CdGa4Sb4Se (space group R3m) was studied in DFT (PBEsol), where its volume equals 28 Å^3/atom.

RhPt3Zn4 (space group P4/mmm) was studied in HSEsol, where its calculated band gap equals 0.0 eV.

Cu4Zn2SiGeS8 (space group Pm) was studied in BEEF-vdW, where its harmonic mean of the directional hole effective masses equals 0.652 mₑ.

Within MACE-MPA-0 (machine-learned potential), La2TiNbGe2 (space group P-4m2) (+2% biaxial strain parallel to (001), zero out-of-plane strain) (remark: without LO-TO splitting) is found to have a top zone-centre optical mode of 183 cm-1.

CoPtAl5 (space group Cm) was studied in hybrid DFT (HSE06), where its average DOS within approximately ±0.2 eV of the Fermi level equals 0.255 states/eV per atom.

CsSbO2 (space group C2/c) was studied in DFT (PBEsol), where its G_Hill equals 10.78 GPa, its isotropic Young's modulus in the Voigt–Reuss–Hill (VRH) scheme equals 28.06 GPa, its Poisson's ratio from the Hill-averaged bulk and shear moduli equals 0.302, its polycrystalline longitudinal sound velocity equals 2.733 km s⁻¹ and its aggregate shear-wave velocity V_S equals 1.456 km s⁻¹.

KIn4 (space group I4/mmm) was studied in HSEsol, where its calculated band gap equals 0.0 eV.

CdAl4P4Te (space group R3m) (-1% uniaxial deformation along [11-20]) was studied in hybrid DFT (HSE06), where its calculated lowest direct band-gap energy E_dir equals 1.598 eV.